First-principles data

[r2SCAN] black dioptase (copper metasilicate) in R-3: electron mass (in the ab plane) = 24 m_e, electron mass (along c) = 22 m_e
[r2SCAN] RuAlAcO6 in P-31c: electron mass (in the ab plane) = 4.9 m_e, electron mass (along c) = 4.9 m_e
[r²SCAN+U] Na2MnFeO4 in P2/m: electron mass (along a) = 0.75 m_e, electron mass (along b) = 1.1 m_e, electron mass (normal to the ab plane) = 49 m_e
[r²SCAN+rVV10] NbTeBr3 in P2/c: electron mass (normal to the ab plane) = 0.77 m_e, electron mass (along b) = 4.0 m_e, electron mass (along a) = 4.1 m_e
[r²SCAN+rVV10] BaAgSb in I41md: electron mass (in the ab plane) = 0.17 m_e, electron mass (along c) = 0.18 m_e
[r²SCAN+rVV10] SmK2P2S7 in C2: electron mass (along b) = 0.76 m_e, electron mass (at 2° from [101]) = 1.6 m_e, electron mass (at 20° from the normal to the ab plane) = 6.0 m_e
[r²SCAN+rVV10] PuPbCsS3 in P2_1/m: electron mass (along b) = 3.9 m_e, electron mass (at 18° from [10−1]) = 40 m_e, electron mass (at 6° from [101]) = 48 m_e
[r2SCAN] PbHfF6 in Cmme: electron mass (along a) = 0.65 m_e, electron mass (along c) = 18 m_e, electron mass (along b) = 38 m_e